First-principles data

compound  symmetry  theory  result
C1 Sc2(10-13) slab  No. 164  DFT-PBEsol  surface energy γ 1.63 J/m2
C1 Co2 Zr4  No. 227  DFT-r2SCAN  ρ_calc 7.10 g/cm^3; decomposition energy ΔEd (compound minus competing phases) 116 meV per atom; atomisation energy per atom 6.07 eV atom⁻¹; electronic density of states at the Fermi level N(EF) 0.65 per eV per atom